With r²SCAN, we obtain for WPt [Pmma] (remark: metallic, and in good metals electrons carry most of the heat) an electronic thermal conductivity from the Wiedemann–Franz law at 300 K of 45 W m⁻¹ K⁻¹, a ratio of bulk modulus to shear modulus of 2.02, a vl of 5.09 km/s, a shear sound velocity of 2.78 km/s, a Debye-averaged speed of sound of 3.10 km/s, a Debye temperature θD of 372 K and a minimum lattice thermal conductivity κ_min of 0.96 W m⁻¹ K⁻¹.

With r²SCAN+rVV10, we obtain for Ba2GdCl7 [P21/c] a μ0M of 0.29 T.

Calculations on Ba3Cu2Ga3 [C2/m] with r²SCAN yield an average volume per atom of 28.6 Å³/atom.

Calculations on NaTl2GaI4 [P2/m] with r²SCAN+rVV10 yield an absolute value of eQV_zz/h at the gallium nucleus of 1.14 MHz and a highest NQR transition frequency for Ga of 0.573 MHz.

Calculations on Fe2ScCl8 [Cm] with HSE yield a calculated direct band gap of 1.58 eV.

Calculations on C9H12N6OS [P-1] with r²SCAN+rVV10 shifted to the HSE06 gap yield a long-wavelength refractive index of 1.76, an optical dielectric constant of 3.09, a n(589 nm) of 1.80, a zero-frequency electronic birefringence Δn(0) of 0.310, an optical anisotropy Δn (589 nm) of 0.350 and a νd of 26.

With r²SCAN, we obtain for Rb3Pb4F12 [Im-3] a Vzz at the Rb nucleus of -4.78 ×10²¹ V/m², a Rb quadrupolar asymmetry parameter ηQ of 0.60, an absolute value of eQV_zz/h at the rubidium nucleus of 15.4 MHz, a highest NQR transition frequency for Rb of 8.16 MHz, a Vzz at the Pb nucleus of 10.1 ×10²¹ V/m² and a Pb quadrupolar asymmetry parameter ηQ of 0.00.

With r²SCAN, we obtain for SrCu2Sn [R-3m] a Vzz at the Sr nucleus of -4.63 ×10²¹ V/m², a Sr quadrupolar asymmetry parameter ηQ of 0.00, an absolute value of eQV_zz/h at the strontium nucleus of 34.1 MHz, a highest NQR transition frequency for Sr of 5.69 MHz, a Vzz at the Cu nucleus of 6.05 ×10²¹ V/m² and a Cu quadrupolar asymmetry parameter ηQ of 0.00.

Calculations on Cs4UBr7 [C2/m] with r²SCAN+U yield a cesium 5p occupation number per atom of 6.0, a cesium 5p band centre (filled states only, valence band top at zero) of -8.59 eV, a uranium 6d occupation number per atom of 1.8, a uranium 5f occupation number per atom of 3.2, a uranium 5f band centre (filled states only, valence band top at zero) of -0.15 eV and a bromine 4p occupation number per atom of 5.6.

Calculations on elpasolite Cs2NaCeF6 with r²SCAN+U yield a me* (DOS) of 39 m0, an effective DOS Nc (T = 300 K) of 6e+21 per cm³, an energy distance to the next-lowest conduction band with the same spin orientation of 0.00 eV, an energy separation to the opposite-spin conduction band minimum of 0.70 eV, a density of states effective mass of holes of 33 m0 and a VB effective density of states at 300 K of 4.8e+21 per cm³.

With r²SCAN+rVV10, we obtain for RbInSiTe4 [P21/m] a Vzz at the Rb nucleus of 1.57 ×10²¹ V/m², a Rb quadrupolar asymmetry parameter ηQ of 0.21, an absolute value of eQV_zz/h at the rubidium nucleus of 5.06 MHz, a highest NQR transition frequency for Rb of 2.55 MHz, a Vzz at the In nucleus of -8.06 ×10²¹ V/m² and an In quadrupolar asymmetry parameter ηQ of 0.33.

With r²SCAN, we obtain for Cu3Sn [Cmcm] a N(EF) of 0.23 per eV per atom.